{"compound": "the reaction CoH(tmeda)Cl* → Co(tmeda)Cl* + H* on Co(0001)", "system": "tmeda: tetramethylethylenediamine", "method": "harmonic transition-state theory on rev-vdW-DF2", "remark": "this method missed its lab check on barriers; a pose with a barely broken bond is lower; only an estimate, as no saddle converged", "common logarithm of the rate constant of the back reaction in s⁻¹ per site, at 300 °C and unit coverages": 10.4}
{"compound": "HI* dissociation into H* and I* on CO-covered Rh(111) (CO coverage 9.9 nm⁻²)", "system": "supercell area of 1.01 nm²", "method": "harmonic transition-state theory on r2SCAN+rVV10//rev-vdW-DF2", "remark": "the same calculation in rev-vdW-DF2 missed its lab check on clean surfaces' barriers; the slab's lower magnetic state isn't used", "common logarithm of the rate constant of the back reaction in s⁻¹ per site, at 300 °C and unit coverages": -2.2}